Calculated properties

Compound; Space group; System; Theory; Remark; Result
(010) face of orthorhombic NiSi (Pnma, b shortest), initially bare, with chlorine adsorbed at an areal density of 14.2 atoms nm⁻²; -; removal of one surface atom as SiCl4(g), simulation cell with a 1.13 nm² cross-section parallel to the surface; RPBE//r2SCAN+rVV10; "not checked against measurements; a rebuilt layer, which a real surface needn't reach; an upper bound; the starting surface has a lower form"; lowest removal energy found among the sites, with any ligands supplied by the surface -0.56 eV
wurtzite CdSe; P63mc; point defect Cu_{i}, chemical potentials referenced to the elemental phases; HSE06; "a lower state may be missing; not checked against measurements"; "formation energy with the Fermi level at midgap 0.40 eV; equilibrium charge state for a mid-gap Fermi level 1 e; formation energy at the VBM for charge state +1 -0.39 eV"
borophosphosilicate glass (BPSG) with 3 B and 2 P atoms per 14 Si atoms (Si28B6P4O75 cell); -; reaction B-O + H2O → B-OH + H-O of one molecule with one B-O bond, at a single typical bond 1.37 Å long, where the attacked boron has 3 B–O bonds and the leaving oxygen has 1 O–B and 1 O–Si bonds 138° apart; r2SCAN+rVV10; "this method missed its lab check on reaction energies; the glass is a bond-switching model"; ΔrE relative to the infinitely separated molecule and glass, negative if exoergic -0.27 eV
InP; -; point defect B_{In}, neutral point defects, number density 1·10²⁰ cm⁻³; r2SCAN + T-matrix and Boltzmann transport; this method missed its lab check; "lattice thermal conductivity κL at room temperature in the mass-only approximation for defect scattering 33.4 W/(m·K); κ_lat at room temperature with the defect modeled as a pure force-constant perturbation 32.0 W/(m·K)"
dissociation of adsorbed CH3CHO into adsorbed CH3CO and H on Mo(110); -; -; harmonic transition-state theory on r2SCAN+rVV10//rev-vdW-DF2; the same calculation in rev-vdW-DF2 missed its lab check on barriers; "decadic logarithm of the forward rate coefficient in s⁻¹ at 200 °C 11.0; decadic logarithm of the forward rate coefficient in s⁻¹ at 300 °C 11.4; decadic logarithm of the forward rate coefficient in s⁻¹ at 400 °C 11.7; 300 °C reverse rate constant per site at unit coverages, log10(k/s⁻¹) 5.0; base-10 logarithm of the reactive sticking coefficient at 300 °C 0.0"
gaseous C2F⁺; -; triplet, cation of: fluoroethynyl radical; ωB97X-D3(BJ); -; "ω_harm (mode 1 of 3, numbered by increasing wavenumber) 201 cm^-1; ω_harm (mode 2 of 3, numbered by increasing wavenumber) 1009 cm^-1; ω_harm (mode 3 of 3, numbered by increasing wavenumber) 1905 cm^-1"
otherwise passivated Si(001)-(2×1):Cl surface; -; reaction Si3H8(g) → Si2H5* + SiH3* (dissociative adsorption) at the two atoms of one dimer (bare Si and bare Si), calculated in a cell of 2.36 square nanometers; transition-state theory on r2SCAN+rVV10; this method missed its lab check on barriers; "log10 of the gas-surface reaction rate per available site (s⁻¹) at a reactant partial pressure of 1 Torr and 400 °C 1.7; log10 of the gas-surface reaction rate per available site (s⁻¹) at a reactant partial pressure of 1 Torr and 600 °C 1.3; log10 of the gas-surface reaction rate per available site (s⁻¹) at a reactant partial pressure of 1 Torr and 800 °C 1.1; log10 of the gas-surface reaction rate per available site (s⁻¹) at a reactant partial pressure of 1 Torr and 1000 °C 0.9; base-10 logarithm of the forward reaction rate constant (s⁻¹) from the adsorbed complex at 400 °C 8.6; base-10 logarithm of the forward reaction rate constant (s⁻¹) from the adsorbed complex at 600 °C 9.3"
cubic BP; -; point defect Mo_{B}, net charge -1 per defect, number density 1 x 10^20/cm^3, scattering by free charge carriers excluded; r2SCAN + T-matrix and Boltzmann transport; this method missed its lab check on dopants that give free carriers; "lattice thermal conductivity suppression (1 − κL/κL,0) at room temperature 71 %; thermal resistivity increment ΔW (300 K) 5.3 m K/kW"
clean platinum (111) surface; -; "reaction Ru(C6H6)(chd) → C12H13Ru* + H* (by C-H scission; Ru(C6H6)(chd) = (benzene)(1,3-cyclohexadiene)ruthenium), 1.07 nm² surface unit cell, gas-phase pressure of 10 Pa"; transition-state theory on r2SCAN+rVV10; "this method missed its lab check on sticking probabilities; a lower, reacted state exists; its electronic state is in doubt; the saddle may be that of another motion"; "Arrhenius Ea of the reaction from the adsorbed state at 250 °C 0.50 eV; log10 of the prefactor of the reaction from the adsorbed state in s⁻¹ at 250 °C 12.7; log10[k(250 °C)/s⁻¹] for the adsorbed precursor state reacting 7.9; decadic logarithm of the reverse reaction rate constant, k in s⁻¹, at 250 °C -5.8; log10 of the reaction probability at 250 °C 0.0"
aqueous conversion of [Zn(C2H4NO2)(OH)(H2O)3] (octahedral, singlet, ligand bound by 1 amine N and 1 carboxyl O) to [Zn(C2H4NO2)(OH)(H2O)2] (trigonal bipyramidal, singlet, ligand bound by 1 amine N and 1 carboxyl O); -; "balanced by liquid water; ligand, in any protonation state: glycinate"; ωB97M-V/SMD//B3LYP-D4 with 12 explicit outer waters and a learned potential's vibrations; "not checked against measurements; unsure by about 10 kJ/mol"; standard Gibbs free energy change at 25 °C 4.0 kJ/mol
Si3Ge (P-4m2) with Sb on 2.08% of the Ge sites (2.5×10²⁰ cm⁻³); -; ordered alloy, periodic array of neutral dopants, at the undoped r2SCAN lattice, no spin-orbit coupling; TASK on r2SCAN geometries; the same calculation in HSE06 missed its lab check; theoretical band gap change of the undoped host at the same electron concentration in a jellium background -0.010 eV
a-InGaZnO4 obtained at a quenching rate of 3 K ps⁻¹; -; "In atom (bonded to 5 O; 2.57 Å from the defect) at interstitial H (charge -1; as a hydroxyl; nearest metals In at 2.5 Å, Zn at 2.6 Å, In at 2.6 Å, Ga at 2.8 Å and Zn at 2.8 Å)"; r²SCAN; "such values missed their lab check, which had only other elements; a learned potential made the glass; it may ionize in a larger cell; metals trap two of the electrons, and in HSE06 such forms are almost never as stable as charge +1"; "¹¹⁵In C_Q 85 MHz; asymmetry parameter of the nuclear quadrupole interaction 0.45"